DFT results

formula & case & functional & remark & ground-state partial charge on Si from Bader analysis [e] & Bader charge of Si with the core hole (hole charge included) [e] \\
\hline
clean (100) surface of silicon with p(2×2) ordering of buckled dimers & surface Si atom (bonded to 3 Si, and to O of the adsorbate; 0.4 Å below the adsorbate-free surface's top heavy atom) beside reacted Mo(CO)6 (split into C5MoO5 (on Si) and CO (on Si)), surface coverage 0.85 nm⁻² & r²SCAN on r²SCAN+rVV10 geometries & other products may be lower & 0.20 & -0.54 \\